Calculated properties

Within r²SCAN, BaNiAs₂ [Cmcm] is found to have a field gradient Vzz (Ba) of 1.38 ×10²¹ V/m², a field gradient's asymmetry (Ba) of 0.65, a quadrupole coupling size (Ba) of 7.88 MHz, a highest NQR line (Ba) of 4.21 MHz, a field gradient Vzz (Ni) of -1.66 ×10²¹ V/m² and a field gradient's asymmetry (Ni) of 0.39. Within r2SCAN+rVV10, CaSnSb [Cmcm] is found to have a field gradient Vzz (Ca) of 1.33 ×10²¹ V/m², a field gradient's asymmetry (Ca) of 0.22, a quadrupole coupling size (Ca) of 1.31 MHz, a highest NQR line (Ca) of 0.280 MHz, a field gradient Vzz (Sn) of -6.86 ×10²¹ V/m² and a field gradient's asymmetry (Sn) of 0.68. Within r²SCAN, NaAu(IO₃)₄ [P1] is found to have a field gradient Vzz (Na) of -0.81 ×10²¹ V/m², a field gradient's asymmetry (Na) of 0.66, a quadrupole coupling size (Na) of 2.03 MHz and a highest NQR line (Na) of 1.09 MHz. ZrCuGeSb [P4/nmm] was studied in r²SCAN, where its field gradient Vzz (Zr) equals 0.93 ×10²¹ V/m², its field gradient's asymmetry (Zr) equals 0.00, its quadrupole coupling size (Zr) equals 3.96 MHz, its highest NQR line (Zr) equals 1.19 MHz, its field gradient Vzz (Cu) equals 1.43 ×10²¹ V/m² and its field gradient's asymmetry (Cu) equals 0.00. Ca4CrCo2C5 [C2/m] was studied in r²SCAN, where its field gradient Vzz (Cr) equals -12.3 ×10²¹ V/m², its field gradient's asymmetry (Cr) equals 0.90, its quadrupole coupling size (Cr) equals 44.6 MHz, its highest NQR line (Cr) equals 25.1 MHz, its field gradient Vzz (Co) equals -8.11 ×10²¹ V/m² and its field gradient's asymmetry (Co) equals 0.03. Within r²SCAN, Sr₃Zn₄Ga₂ [C2/m] is found to have a field gradient Vzz (Ga) of 3.54 ×10²¹ V/m², a field gradient's asymmetry (Ga) of 0.26, a quadrupole coupling size (Ga) of 14.6 MHz and a highest NQR line (Ga) of 7.39 MHz. CsK₂AcCl₆ [P2₁/c] was studied in r2SCAN+rVV10, where its field gradient Vzz (Cs) equals -8.88 ×10²¹ V/m², its field gradient's asymmetry (Cs) equals 0.04, its quadrupole coupling size (Cs) equals 0.736 MHz, its highest NQR line (Cs) equals 0.158 MHz, its field gradient Vzz (K) equals -1.26 ×10²¹ V/m² and its field gradient's asymmetry (K) equals 0.99. Within r2SCAN+rVV10, Sn₃PoSe₈ [R-3m] is found to have a field gradient Vzz (Sn) of 0.55 ×10²¹ V/m², a field gradient's asymmetry (Sn) of 0.53, a field gradient Vzz (Po) of 1.62 ×10²¹ V/m² and a field gradient's asymmetry (Po) of 0.01. Within r²SCAN, RbMgZnF₆ [Imma] is found to have a field gradient Vzz (Rb) of -0.68 ×10²¹ V/m², a field gradient's asymmetry (Rb) of 0.16, a quadrupole coupling size (Rb) of 2.19 MHz, a highest NQR line (Rb) of 1.10 MHz, a field gradient Vzz (Mg) of -1.32 ×10²¹ V/m² and a field gradient's asymmetry (Mg) of 0.66. Within r2SCAN+U+rVV10, RbMnIBr₂ [P2₁/m] is found to have a field gradient Vzz (Rb) of 2.47 ×10²¹ V/m², a field gradient's asymmetry (Rb) of 0.06, a quadrupole coupling size (Rb) of 7.98 MHz, a highest NQR line (Rb) of 3.99 MHz, a field gradient Vzz (Mn) of 5.80 ×10²¹ V/m² and a field gradient's asymmetry (Mn) of 0.70. Zr₂RuIn [P2/m] was studied in r²SCAN, where its field gradient Vzz (Zr) equals 1.07 ×10²¹ V/m², its field gradient's asymmetry (Zr) equals 0.77, its quadrupole coupling size (Zr) equals 4.56 MHz, its highest NQR line (Zr) equals 1.25 MHz, its field gradient Vzz (Ru) equals 6.98 ×10²¹ V/m² and its field gradient's asymmetry (Ru) equals 0.27. PbHgTc₂O₈ [R-3m] was studied in r²SCAN, where its field gradient Vzz (Pb) equals -9.11 ×10²¹ V/m², its field gradient's asymmetry (Pb) equals 0.01, its field gradient Vzz (Tc) equals 7.32 ×10²¹ V/m², its field gradient's asymmetry (Tc) equals 0.00, its quadrupole coupling size (Tc) equals 22.8 MHz and its highest NQR line (Tc) equals 3.81 MHz. Cu₅ZnGe [C2/c] was studied in r²SCAN, where its field gradient Vzz (Zn) equals 6.90 ×10²¹ V/m², its field gradient's asymmetry (Zn) equals 0.07, its quadrupole coupling size (Zn) equals 20.4 MHz, its highest NQR line (Zn) equals 6.10 MHz, its field gradient Vzz (Ge) equals 11.9 ×10²¹ V/m² and its field gradient's asymmetry (Ge) equals 0.53. Ti₄AuSiN₂ [P-6m2] was studied in r²SCAN, where its field gradient Vzz (Si) equals -7.74 ×10²¹ V/m², its field gradient's asymmetry (Si) equals 0.00, its field gradient Vzz (N) equals -0.11 ×10²¹ V/m², its field gradient's asymmetry (N) equals 0.00, its quadrupole coupling size (N) equals 0.052 MHz and its highest NQR line (N) equals 0.039 MHz. Ti₇Pd [I4/mmm] was studied in r²SCAN, where its field gradient Vzz (Pd) equals 0.62 ×10²¹ V/m², its field gradient's asymmetry (Pd) equals 0.00, its quadrupole coupling size (Pd) equals 9.82 MHz and its highest NQR line (Pd) equals 2.95 MHz. Ti₁₀Ga₃Sb₃ [P-62m] was studied in r²SCAN, where its field gradient Vzz (Ga) equals 6.58 ×10²¹ V/m², its field gradient's asymmetry (Ga) equals 0.77, its quadrupole coupling size (Ga) equals 27.2 MHz, its highest NQR line (Ga) equals 14.9 MHz, its field gradient Vzz (Sb) equals 10.8 ×10²¹ V/m² and its field gradient's asymmetry (Sb) equals 0.95.